GaSe (P6<sub>3</sub>/mmc) was studied in LDA, where its mean density of states in a window of roughly ±0.2 eV centred on E<sub>F</sub> equals 0.387 states/eV per atom, its average v<sub>F</sub> equals 6.806 10⁵ m/s and its energy difference ΔE with respect to the R-3m phase equals 221.7 meV per atom.
Within LDA, Sr2Ga3Al4Si (P-4m2) is found to have a mean density of states in a window of roughly ±0.2 eV centred on E<sub>F</sub> of 0.249 states/eV per atom.
Ti4CN3 (Cmmm) was studied in M06-SX, where its mean density of states in a window of roughly ±0.2 eV centred on E<sub>F</sub> equals 0.218 states/eV per atom.
Pt<sub>3</sub>Ni<sub>2</sub>Au (P4/mmm) was studied in GGA-PBEsol, where its mean density of states in a window of roughly ±0.2 eV centred on E<sub>F</sub> equals 1.269 states/eV per atom, its spin polarisation of the electronic states near the Fermi level equals -40.39 %, its polycrystalline shear modulus in the Voigt-Reuss-Hill approximation equals 75.51 GPa, its E<sub>VRH</sub> equals 205.1 GPa, its elastic stiffness constant C<sub>11</sub> equals 379.7 GPa and its elastic stiffness constant C<sub>12</sub> equals 160.0 GPa.
Within r²SCAN, Ru<sub>2</sub>RhAl<sub>3</sub> (Cmmm) is found to have a mean density of states in a window of roughly ±0.2 eV centred on E<sub>F</sub> of 0.609 states/eV per atom.
Within rev-vdW-DF2, HfPt<sub>6</sub>Ga (P4/mmm) is found to have a mean density of states in a window of roughly ±0.2 eV centred on E<sub>F</sub> of 0.538 states/eV per atom.
ordered Co<sub>2</sub>Ga<sub>0.5</sub>Al<sub>0.5</sub>Sn (Pmmm) was studied in BLYP, where its mean density of states in a window of roughly ±0.2 eV centred on E<sub>F</sub> equals 0.411 states/eV per atom, its spin polarisation of the electronic states near the Fermi level equals 10.59 % and its maximum site-projected spin moment equals 0.671 μ_B.
Within HSE06, Nb<sub>4</sub>RuAlC<sub>2</sub> (P-6m2) is found to have a mean density of states in a window of roughly ±0.2 eV centred on E<sub>F</sub> of 0.362 states/eV per atom.
TiNb<sub>2</sub>RuN<sub>2</sub> (Imm2) (on the lattice of TiMo2RuN2) was studied in HISS, where its mean density of states in a window of roughly ±0.2 eV centred on E<sub>F</sub> equals 0.275 states/eV per atom.
Zr4CuGa (I422) was studied in GGA-PBEsol, where its mean density of states in a window of roughly ±0.2 eV centred on E<sub>F</sub> equals 1.029 states/eV per atom, its polycrystalline shear modulus in the Voigt-Reuss-Hill approximation equals 35.08 GPa, its E<sub>VRH</sub> equals 95.68 GPa, its elastic stiffness constant C<sub>11</sub> equals 178.1 GPa, its elastic stiffness constant C<sub>12</sub> equals 77.92 GPa and its elastic stiffness constant C<sub>13</sub> equals 95.46 GPa.
Within HLE17, Co<sub>2</sub>N (Pnnm) is found to have a mean density of states in a window of roughly ±0.2 eV centred on E<sub>F</sub> of 0.787 states/eV per atom.
Ca2Pd (I4/mmm) was studied in WC+SOC (remark: doubtful), where its mean density of states in a window of roughly ±0.2 eV centred on E<sub>F</sub> equals 0.588 states/eV per atom.
Within HSE06, CaAg<sub>4</sub>P<sub>2</sub> (Cmmm) (+1.6% biaxial strain in the (001) plane, other dimensions held) is found to have a mean density of states in a window of roughly ±0.2 eV centred on E<sub>F</sub> of 0.201 states/eV per atom, a strain energy per atom of 5.436 meV per atom and an average of the two in-plane principal stresses (tension taken as positive) of 2.763 GPa.
LaAg2Ga2 (I4/mmm) was studied in SOGGA11, where its mean density of states in a window of roughly ±0.2 eV centred on E<sub>F</sub> equals 0.561 states/eV per atom.
ordered Ba<sub>0.5</sub>Sr<sub>0.5</sub> (P-6m2) was studied in GGA-PBEsol, where its mean density of states in a window of roughly ±0.2 eV centred on E<sub>F</sub> equals 1.413 states/eV per atom, its average v<sub>F</sub> equals 2.427 10⁵ m/s, its free-carrier plasma energy averaged over all directions equals 2.017 eV, its in-plane Drude plasma frequency equals 1.906 eV, its Drude ħω_p (c-axis component) equals 2.222 eV and its direction-averaged ρλ equals 30.81 10⁻¹⁶ Ω m².
MgHf<sub>2</sub>C (R-3m) was studied in r²SCAN, where its mean density of states in a window of roughly ±0.2 eV centred on E<sub>F</sub> equals 0.444 states/eV per atom, its average v<sub>F</sub> equals 3.964 10⁵ m/s, its free-carrier plasma energy averaged over all directions equals 3.620 eV, its Drude ħω_p (c-axis component) equals 2.660 eV, its direction-averaged ρλ equals 17.31 10⁻¹⁶ Ω m² and its ρλ figure of merit for basal-plane transport equals 14.30 10⁻¹⁶ Ω m².
Hf3CN2 (Immm) was studied in HSE12s, where its mean density of states in a window of roughly ±0.2 eV centred on E<sub>F</sub> equals 0.209 states/eV per atom.
Nb3Ru4Cu (I4/mmm) was studied in WC, where its mean density of states in a window of roughly ±0.2 eV centred on E<sub>F</sub> equals 0.360 states/eV per atom.
Within rev-vdW-DF2, Nb<sub>2</sub>Ti<sub>2</sub>C<sub>3</sub> (R3m) (on the lattice of Nb2V2C3) is found to have a mean density of states in a window of roughly ±0.2 eV centred on E<sub>F</sub> of 0.458 states/eV per atom.
Within r²SCAN+SOC, Ta3W2 (R-3m) is found to have a mean density of states in a window of roughly ±0.2 eV centred on E<sub>F</sub> of 0.828 states/eV per atom.
InAuNiSn (P3m1) (+1.5% biaxial strain in the (11-20) plane) was studied in r²SCAN+rVV10, where its mean density of states in a window of roughly ±0.2 eV centred on E<sub>F</sub> equals 0.500 states/eV per atom, its average v<sub>F</sub> equals 7.642 10⁵ m/s and its average of the two in-plane principal stresses (tension taken as positive) equals 1.821 GPa.
Within optB88-vdW, CoNi<sub>2</sub> (I4/mmm) (-1% biaxial strain in the (001) plane) is found to have a mean density of states in a window of roughly ±0.2 eV centred on E<sub>F</sub> of 1.014 states/eV per atom, an average v<sub>F</sub> of 3.335 10⁵ m/s, a spin polarisation of the electronic states near the Fermi level of -70.18 %, a maximum site-projected spin moment of 1.688 μ_B, a strain energy per atom of 2.007 meV per atom and an average of the two in-plane principal stresses (tension taken as positive) of -3.048 GPa.
CaMg<sub>6</sub>La (P-6m2) was studied in r²SCAN, where its mean density of states in a window of roughly ±0.2 eV centred on E<sub>F</sub> equals 0.799 states/eV per atom.
Within HSE06, PdCu<sub>2</sub> (C2/m) is found to have a mean density of states in a window of roughly ±0.2 eV centred on E<sub>F</sub> of 0.210 states/eV per atom.
Within WC, SrBaCu2As2 (P-3m1) is found to have a mean density of states in a window of roughly ±0.2 eV centred on E<sub>F</sub> of 0.115 states/eV per atom.
Within optB88-vdW, TiW<sub>2</sub>Ru (Immm) is found to have a mean density of states in a window of roughly ±0.2 eV centred on E<sub>F</sub> of 0.638 states/eV per atom and an average v<sub>F</sub> of 5.196 10⁵ m/s.
AlLaNi2As2 (P-3m1) was studied in LDA, where its mean density of states in a window of roughly ±0.2 eV centred on E<sub>F</sub> equals 0.154 states/eV per atom.
Within r²SCAN, Hf<sub>4</sub>PdGa (I422) is found to have a mean density of states in a window of roughly ±0.2 eV centred on E<sub>F</sub> of 0.922 states/eV per atom, a free-carrier plasma energy averaged over all directions of 3.013 eV, an in-plane Drude plasma frequency of 2.170 eV, a Drude ħω_p (c-axis component) of 4.222 eV, a direction-averaged ρλ of 17.87 10⁻¹⁶ Ω m² and a ρλ figure of merit for basal-plane transport of 27.26 10⁻¹⁶ Ω m².
TiAgCo<sub>4</sub> (F-43m) was studied in LDA, where its mean density of states in a window of roughly ±0.2 eV centred on E<sub>F</sub> equals 1.511 states/eV per atom, its spin polarisation of the electronic states near the Fermi level equals -64.43 % and its maximum site-projected spin moment equals 1.195 μ_B.
Within GGA-PBEsol, CoSn<sub>2</sub> (I4/mcm) is found to have a mean density of states in a window of roughly ±0.2 eV centred on E<sub>F</sub> of 0.483 states/eV per atom.
ScAgCuIn (F-43m) was studied in HISS, where its mean density of states in a window of roughly ±0.2 eV centred on E<sub>F</sub> equals 0.282 states/eV per atom, its average v<sub>F</sub> equals 7.656 10⁵ m/s, its polycrystalline shear modulus in the Voigt-Reuss-Hill approximation equals 40.28 GPa, its E<sub>VRH</sub> equals 106.2 GPa, its elastic stiffness constant C<sub>11</sub> equals 120.1 GPa and its elastic stiffness constant C<sub>12</sub> equals 86.26 GPa.
Ti<sub>3</sub>Ru (Cmcm) was studied in LDA (VWN), where its mean density of states in a window of roughly ±0.2 eV centred on E<sub>F</sub> equals 1.033 states/eV per atom.